DFT results

At the mBEEF level, CClN (Pmmn) (at 3 GPa) shows a me* of 0.85 m_0.

According to rVV10, C4H5BrClN3 (P-1, #2) (remark: doubtful) has a me* of 4.08 m_0.

According to DFT (r2SCAN), CsLi3Ta4O12 (Im-3, #204) has a me* of 0.52 m_0.

At the DFT-PBEsol level, Ag2LaYS4 (I-4m2, #119) shows a me* of 0.25 m_0.

At the rev-vdW-DF2 level, CO2 (Pa-3) (at 2 GPa) shows a me* of 0.75 m_0.

According to DFT-PBEsol, KSnSb (P6_3mc, #186) (remark: doubtful: the gap is so narrow that the bands may be inverted) has a me* of 0.10 m_0.

At the mTASK level, Lu2SSe2 (Immm, #71) (under uniaxial strain of +2% in the [001] direction, other dimensions fixed) shows a me* of 0.44 m_0.

At the DFT (r2SCAN) level, Y3CuO6 (P-1, #2) shows a me* of 2.02 m_0.

According to r²SCAN+D3(BJ), C27H22N2O (P-1, #2) (at 3 gigapascals) (remark: doubtful: the cell isn't fully relaxed) has a me* of 1.86 m_0.

At the DFT-PBEsol level, K2AgAuS2 (C2/m, #12) shows a me* of 0.40 m_0.

At the hybrid DFT (HSE06) level, GeSe2 (germanium(IV) selenide) (I-42d, #122) (at 8 gigapascals) shows a me* of 0.34 m_0.

At the hybrid DFT (HSE06) level, Y2Se3 (diyttrium triselenide) (P-3m1, #164) (strained +2.25% in shear between [1-100] and [0001]) (remark: doubtful) shows a me* of 0.37 m_0.

At the SCAN+rVV10 level, MgHgS2 (P3m1, #156) shows a me* of 0.14 m_0.

At the vdW-DF level, BaSrMnO4 (I4mm, #107) (remark: doubtful) shows a me* of 0.39 m_0.

At the GLLB-SC level, GeH3Cl (monochlorogermane) (Cmc2_1, #36) (at 3 gigapascals) shows a me* of 0.55 m_0.

At the DFT (r2SCAN) level, RbY2TlSe4 (P-6m2, #187) shows a me* of 0.72 m_0.